Computed values

r2SCAN meta-GGA gives La5AgPb3 (space group P63/mcm) a volume of 32.6 Å³/atom. EV93 gives PbSi5Ge6 (space group P3m1) a density of states within about 0.4 eV of the Fermi level of 0.162 states/eV per atom. MS-PBEl predicts that Ca2Mg3La (space group P4/mmm) has a density of states within about 0.2 eV of the Fermi level of 0.951 states/eV per atom. r2SCAN meta-GGA gives Hf substituting for W in D019 WCo3 (space group P63/mmc) (1 in 6) a density of states within about 0.4 eV of the Fermi level of 0.589 states/eV per atom and a spin polarisation near the Fermi level of -10.59 %. HSE06 hybrid DFT predicts that a neutral missing sulfur atom in HgS (space group P42/mnm) (32-atom cell, Hg-rich growth conditions) (remark: doubtful: it includes the strain energy of another functional's geometry) has a formation energy of 0.98 eV. MACE-MPA-0 (machine-learned potential) gives the (110) surface of ZrV4Ru5 (space group P4/mmm) (6.3 Å film) a surface energy of 2.09 J/m2. HSE06 hybrid DFT gives a neutral Ag-on-Au antisite (next to 8 Ag and 4 Au) in Au3Ag2 (space group P4/m) (30-atom cell, Au-rich) (remark: doubtful: it includes the strain energy of another functional's geometry) a formation energy of 0.20 eV. r2SCAN+rVV10 gives a neutral missing molybdenum atom (site 2 of 3) in Mo4NiCuAl10 (space group Pmmm) (calculated in a cell of 32 atoms) a density of states within about 0.4 eV of the Fermi level of 0.350 states/eV per atom. PET-OMat-S+D3(BJ) (machine-learned potential) predicts that an indium substitutional on aluminum in Ag2TlAlS4 (space group I-4) (site fraction 1/4) has a substitution energy of 1.37 eV. r2SCAN meta-GGA predicts that a neutral missing platinum atom in PtTe2 (space group Pa-3) (calculated in a cell of 24 atoms) has a mean outward shift of the defect site's first shell of neighbours of 0.009 Å and a largest shift of a host atom of 0.095 Å. GGA-PBEsol predicts that Cs3K3As2 (space group R-3m) has a calculated band gap of 0.00 eV. r2SCAN meta-GGA gives In substituting for Zn in MgHg2Zn2Se5 (space group I-4m2) (1 in 10) a lattice constant a of 4.196 Å, a lattice constant c of 30.05 Å, a mean distance from the doped site to its 4 nearest neighbours of 2.634 Å and a change in volume per atom of 1.732 %. BEEF-vdW gives Ga2SbP (space group Pmc21) an energy of mixing from GaP and GaSb in the P63mc structure of 53.10 meV/atom. PET-OMat-S (machine-learned potential) predicts that Fe4PtNi (space group Pmmm) (remark: doubtful: it relaxed to a cell whose proportions differ from the given one's by over 8%) has a bulk modulus of 164 GPa. r2SCAN meta-GGA predicts that a neutral missing niobium atom in Hf2ZrNbN4 (space group P4/mmm) (calculated in a cell of 32 atoms) has a mean outward shift of the defect site's first shell of neighbours of 0.045 Å and a largest shift of a host atom of 0.050 Å. rMS-RPBEl predicts that a neutral arsenic-on-boron antisite (site 1 of 5) in Ga3B5N4As4 (space group Cm) (32-atom cell, chemical potentials of the pure elements) (remark: doubtful: it includes the strain energy of another functional's geometry) has a formation energy of 3.89 eV. rev-vdW-DF2 gives a two-dimensional (2D) nanosheet of TiSn2Se6 (space group C2/m) (1 layer thick) a formation energy of -0.48 eV/atom. r2SCAN meta-GGA gives an yttrium substitutional on strontium in Sr2Ca2Au (space group C2/m) (site fraction 1/12) (remark: doubtful: the cells may differ in a second way, such as a distortion that only some of them made, so their differences needn't come from the stated change) a substitution energy of 0.30 eV. PET-MAD-S 1.6 (machine-learned potential) gives a neutral sulfur-on-selenium antisite in Ba2Cu2SSe2 (space group C2/m) (28-atom cell, chemical potentials of the pure elements) a formation energy of -0.05 eV. r2SCAN meta-GGA predicts that the Ta3V2C5 (1 0 0) surface (space group C2/m) (17.7 Å thick film) has a density of states within about 0.2 eV of the Fermi level of 0.321 states/eV per atom. HSE06 hybrid DFT predicts that the Pd3Ag2Sn (0 1 0) surface (space group Cmmm) (18.4 Å thick film) (remark: doubtful: it includes the strain energy of another functional's geometry) has a surface energy of 1.03 J/m2. HSE06 hybrid DFT predicts that CaCu3SiGe3O12 (space group R-3) has a formation energy of -1.69 eV/atom. PET-OMat-S (machine-learned potential) predicts that VNi4Ga (space group P-1) has a shear modulus (Hill average) of 64.18 GPa, a Young's modulus (Hill average) of 172.2 GPa, a Poisson's ratio (Hill average) of 0.341, a longitudinal speed of sound in a polycrystal of 5.604 km/s, a transverse speed of sound in a polycrystal of 2.752 km/s and an elastic Debye temperature of 406.3 K. r2SCAN0 gives CaAgAuSiS4 (space group C2) a median energy of the optical transitions of 7.683 eV.